| Compound | Case | Theory | Nearest-neighbour distance d_NN of Ta (neighbour: O), charge +5 [Å] | Nearest-neighbour distance d_NN of Ta (neighbour: O), charge 0 [Å] | Nearest-neighbour distance d_NN of Ta (neighbour: O), charge -1 [Å] | Nearest-neighbour distance d_NN of Ta (neighbour: O), charge -2 [Å] | Nearest-neighbour distance d_NN of Ta (neighbour: O), charge -3 [Å] | Nearest-neighbour distance d_NN of Ta (neighbour: Be), charge -5 [Å] |
|---|---|---|---|---|---|---|---|---|
| wurtzite BeO | interstitial Ta atom (Taᵢ) | DD-RSH-CAM | 1.86 | 2.00 | 1.83 | 1.97 | 2.06 | 1.94 |